Calculated properties

With r2SCAN, by a search for non-collinear orders, we obtain for GaFeO₃ (space group Cm) a net magnetic moment (non-collinear calculation) of 0.00 μB per formula unit.

Calculations on Mn₃CdS₄ (space group P4̄3m) with r2SCAN, by a search for non-collinear orders yield a net magnetic moment (non-collinear calculation) of 0.00 μB per formula unit.

With r2SCAN, by a search for non-collinear orders, we obtain for AlMnIr₂ (space group Pm3̄m) a net magnetic moment (non-collinear calculation) of 0.00 μB per formula unit.